Calculated properties

crystal	symmetry	system	theory	E$_{surf}$ [J m⁻²]
FeB	Cmcm	(001) surface, 8.8 Å film	PET-OMat-S (machine-learned potential)	3.03
IrCoNiSi6	I4mm	(100) surface, 7.7 Å film	DFT-PBEsol	1.60